r2SCAN+rVV10 on rescaled PBEsol geometries run on Mo [Im-3m], large two-dimensional adatom island on the (211) face, unreconstructed, Wulff shape at 0 K from the step along [-111], the step along [01-1] (that of faces tilted towards (111)) and the step along [0-11] (that of faces tilted towards (100)) (remark: this method missed its lab check; not converged with the slab's thickness or the k-mesh) finished: island shape anisotropy (largest width over smallest width) = 1.59, L_step/L_total for island edges along [-111] = 55 %, fraction of the island perimeter made up of steps along [01-1] (those of vicinal surfaces tilted toward (111)) = 22 %, fraction of the island perimeter made up of steps along [0-11] (those of vicinal surfaces tilted toward (100)) = 22 %
r2SCAN on r2SCAN+rVV10 geometries run on 180° domain wall on (100) in ferroelectric orthorhombic Pca2_1 HfO2 with Y substituted for Hf at the wall, DW type: tetragonal pattern conserved with no polar-layer offset, charge: -1, defect position in nonpolar parent cell: (0.5, 0, 0.5), DW area per defect: 51 Å², DW motion: O stays in its cation tetrahedron (remark: not checked against measurements; the fixed cell favours places midway through a step; depends on the cell's width; uncorrected for its images' field, which can attract the wall) finished: energy barrier for the domain wall to step through the defect in the easier direction = 0.227 eV, migration barrier for the domain-wall step through the defect, harder direction = 0.230 eV, overall energy barrier for the domain wall to pass the defect, easier direction = 0.361 eV, highest overall energy barrier for domain-wall motion past the defect in the harder direction = 0.364 eV
DD-RSH-CAM run on cristobalite-like GeSe2 [I-42d], interstitial Ru (remark: this charge state isn't settled) finished: nearest-neighbour Ru–Se distance, charge state +2 = 2.47 angstrom, nearest-neighbour Ru–Ge distance, charge state 0 = 2.34 angstrom, nearest-neighbour Ru–Ge distance, charge state -2 = 2.36 angstrom, nearest-neighbour Ru–Ge distance, charge state -3 = 2.35 angstrom, nearest-neighbour Ru–Ge distance, charge state -4 = 2.30 angstrom
ωB97M-V/SMD//B3LYP-D4 run on the aqueous oxidation of the Si-H bond of SiH(GeH3)2-H (a cluster model of SiGe) by H2O2, 3 further explicit waters, etchant at 1 mol/L, multistep oxidation (remark: this method missed its lab check) finished: ΔG‡(25 °C, largest rise from reactants or any earlier minimum) = 145.5 kJ/mol, base-10 logarithm of the per-bond Eyring rate in s⁻¹ at 25 °C and an etchant concentration of 1 mol L⁻¹ = -12.7, decimal logarithm of the second-order Eyring rate coefficient per bond in dm³ mol⁻¹ s⁻¹ at 25 °C and infinite dilution = -12.7
r2SCAN run on diamond cubic Si [Fd-3m], Ag on Si's site, net spin 1 μB at charge 0 and 2 μB at charge -1 (remark: the spin is unsure; such values missed their lab check) finished: E(q = 0, R_eq of q = -1) − E(q = 0, R_eq of q = 0) = 0.06 eV, S (q = 0, from the q = -1 geometry) = 3.3, effective phonon energy ħΩ in charge state 0, along the 0/-1 configuration coordinate = 17 meV, E(q = -1, R_eq of q = 0) − E(q = -1, R_eq of q = -1) = 0.05 eV, S (q = -1, from the q = 0 geometry) = 2.8, effective phonon energy ħΩ in charge state -1, along the 0/-1 configuration coordinate = 19 meV
HSE06 on r2SCAN geometries run on non-crystalline In–Ga–Zn oxide with [In]:[Ga]:[Zn] = 1:3:2, O atom (bonded to 1 In, 1 Ga and 2 Zn; 3.46 Å from the defect) at interstitial H (charge -1; as a hydroxyl; nearest metals Zn at 2.5 Å, In at 2.7 Å, Ga at 2.8 Å, In at 2.8 Å and In at 3.0 Å) (remark: such values missed their lab check; a learned potential made the glass; metals trap two of the electrons, and in HSE06 such forms are almost never as stable as charge +1; includes a lasting rearrangement of the glass) finished: electric quadrupole coupling constant C_Q of the O-17 nucleus = 1.91 MHz
transition-state theory on r2SCAN+rVV10 run on amorphous HfF4, ligand transfer F* + BCl3 → Cl* + BFCl2, which hands Cl to a top Hf atom (originally bonded to 6 F), cell area 1.39 nm² (remark: this method missed its lab check on barriers; a lower path may exist; much of the barrier may be the way back from a partly reacted state; one site of one small amorphous model) finished: log10 of the rate of passing over the activation barrier in s⁻¹ per available site, gas reactant at 1 Torr, 250 °C = 4.2, log10 of the rate of passing over the activation barrier in s⁻¹ per available site, gas reactant at 1 Torr, 350 °C = 3.7
r2SCAN+rVV10 run on a-InGaZnO4, reaction Zn-O + H2O → Zn-OH + H-O of one molecule with one Zn-O bond, at one 1.97 Å bond picked for a low transition state, with the attacked Zn bonded to 4 O, and the leaving O to 2 Zn and 2 In at angles of 84°, 113° and 166° to the bond, at the transition state (remark: a learned potential made the glass; other bonds change too; the attacked bond doesn't fully break) finished: QTAIM charge of the attacked Zn center = 1.32 e, QTAIM charge of the leaving O atom = -1.30 e, atoms-in-molecules (AIM) net charge of the molecule's oxygen = -1.29 e, Bader charge on the transferred H atom = 0.63 e
HSE06 run on beta-Si3N4 [P63/m], Sn incorporated on the Si sublattice, charge -1, spin 1/2, about Cs symmetry, nucleus: N with 2 Si at 1.67 to 1.69 Å and 1 Sn at 2.05 Å, 2.05 Å from the atom with the most spin, mean of 2 alike (remark: this charge is never the stable one) finished: ¹⁴N Fermi contact hyperfine constant = 50.2 MHz, ¹⁴N anisotropic hyperfine constant b (A∥ = a + 2b) = 5.69 MHz, ¹⁴N quadrupole coupling constant e²qQ/h = -1.89 MHz, quadrupolar asymmetry parameter η_Q = 0.02, site spin magnetisation (Voronoi-cell integration) = 0.124 electrons, PAW-sphere s spin population of the atom = 0.017 electrons
r2SCAN+rVV10 run on pristine (100) surface of TiC, reaction H2 → H* + H*, supercell area of 1.21 nm² finished: q_Bader of the reacting Ti atom at the transition state = 1.79 e, q_Bader of the reacting C atom at the transition state = -1.64 e
HSE06 on r2SCAN geometries run on β-Ga2O3 (space group C2/m) doped with 1.6×10²¹ cm⁻³ F (2.78% substitution on the O sublattice), neutral dopant in a periodic supercell, site coordinated by 3 Ga (1 tetrahedral), undoped r2SCAN lattice parameters, C_s site symmetry, without SOC (remark: not checked against measurements; another form is close in energy, and other methods may prefer it) finished: shift of the valence band maximum on doping, referenced to the host atomic cores = -0.048 eV, fraction of spectral weight preserved at the valence band edge = 93 %, fluorine character of the valence band edge = 0.1 %, CBM energy of the doped crystal relative to the pristine CBM, after alignment at the host cores = -0.288 eV, remaining spectral weight at the bottom of the conduction band = 99 %, percentage contribution of fluorine to the conduction band minimum (CBM) = 0.8 %
r2SCAN+rVV10 run on isolated Cu adatom on Al(111) finished: nearest-neighbor Al distance at the saddle point of the minimum-barrier hop = 2.33 angstrom, height above the topmost atom of the clean surface at the saddle point of the lowest-barrier hop = 1.60 angstrom, magnitude of the adatom's Hirshfeld magnetic moment (spin only) at the easiest hop's transition state = 0.00 μB
PBEsol ΔSCF on r2SCAN+rVV10 geometries run on amorphous Al2O3 with 7.2 OH per nm², Ga atom (bonded to 3 C, and to O of the surface) of intact adsorbed GaEt3, coverage 0.90 per nm² (remark: its lab check passed, but had no case like this; one small patch, and a learned potential made the glass; the surface is metastable, as it has a lower form; its calibration, in a metal, may not carry over) finished: Ga 2p3/2 BE (vs. E_vac of the adsorbate-free surface, one-point calibration to experiment) = 1120.86 eV
ωB97M-V/SMD//B3LYP-D4 with no outer waters run on [Co(OH)4]²⁻(aq), tetrahedral, quartet finished: WBI of the Co–O(hydroxide) bond = 0.28
r2SCAN+rVV10 run on wurtzite AlN doped with Ge (12.5% of cation sites), charge-compensated by cation vacancies (4.17% of cation sites), zero stress, one Al40Ge6N48 special quasirandom structure (SQS), single-domain (remark: this method missed its lab check) finished: 33 component of the piezoelectric strain tensor d = 5.3 pm/V, 31 component of the piezoelectric strain tensor d = -2.1 pm/V, 15 component of the piezoelectric strain tensor d = -2.9 pm/V, thin-film piezoelectric coefficient d33,f along c, substrate-clamped = 4.10 pm/V
PBE0-D3(BJ)//ωB97X-D3(BJ) run on gaseous BrF2, name: bromine difluoride (remark: not checked against measurements) finished: first vertical ionization energy = 11.94 eV, adiabatic ionization energy = 10.64 eV, E(neutral) − E(anion) with both at the neutral equilibrium geometry = 3.51 eV, adiabatic electron affinity (EA_a) = 4.38 eV, vertical electron detachment energy of the anion = 4.65 eV
r2SCAN with HSE06 band edges run on rhombohedral YOF, Si incorporated on the O sublattice, chemical potentials referenced to the elemental phases (remark: an unsure finite-size correction; not checked against measurements) finished: formation energy with the Fermi level at midgap = 8.01 eV, preferred defect charge q with the electron chemical potential at mid-gap = 6 e
ωB97M-V//ωB97X-D3(BJ) run on gas-phase dissociative ionization e⁻ + PtCp(OH) → PtCp + OH⁺ + 2 e⁻ (remark: not checked against measurements) finished: thermochemical threshold at 0 K = 16.80 eV
B3LYP-D4/C-PCM with no outer waters run on aqueous [W(OH)3(H2O)3]⁺, distorted octahedral, triplet finished: highest harmonic vibrational frequency = 3814 1/cm
scalar-relativistic Hartree-Fock run on pair of neutral Be and Cs atoms in vacuum, CM-frame energies, classical scattering off the repulsive wall of the lowest electronic state found (remark: not checked against measurements) finished: elastic momentum-transfer cross section Q_m at 100 eV = 2.99 Å², elastic momentum-transfer cross section Q_m at 300 eV = 1.52 Å², elastic momentum-transfer cross section Q_m at 1000 eV = 0.651 Å², elastic momentum-transfer cross section Q_m at 3000 eV = 0.262 Å²
PBE0-D3(BJ) run on gas-phase reaction TaI4 → TaI3 + I finished: DH_298 (bond dissociation enthalpy) = 301.3 kJ/mol, reaction entropy ΔS_r (298 K, 1 bar) = 149 J/(mol K)
RPBE-D3//r2SCAN+rVV10 run on SiPh(OMe)3 adsorbed on amorphous SiO2 with 2.1 OSiMe3 and 2.1 OH per nm², adsorbed without dissociation, 0.69/nm² (remark: not checked against measurements; distant slab atoms move, so it may depend on the cell's size; one small patch, and a learned potential made the glass; the surface is metastable, as it has a lower form) finished: adsorption energy, defined as E(adsorbate/surface) − E(surface) − E(free adsorbate) = -0.79 eV
RPBE run on La2O3 [P-3m1], A-type structure, in shear on (10-11) along [-12-10], other stresses relaxed (remark: the indices depend on the axes' setting, which may be turned 180° about c from the usual one) finished: true stress in shear at 1.4% strain = 0.13 GPa, true stress in shear at 3.5% strain = 0.31 GPa, true stress in shear at 7% strain = 0.65 GPa, true stress in shear at 10.5% strain = 1.10 GPa, true stress in shear at 14% strain = 1.59 GPa, true stress in shear at 17.5% strain = 2.08 GPa
r2SCAN run on amorphous In-Ga-Zn oxide (In:Ga:Zn = 2:1:3), O atom (bonded to 2 In, 1 Ga and 1 Zn at 1.86 to 2.35 Å), defect-free, quenched sample 1 (remark: such values missed their lab check; a learned potential made the glass) finished: electric quadrupole coupling constant C_Q of the O-17 nucleus = -3.31 MHz, η_Q = 0.84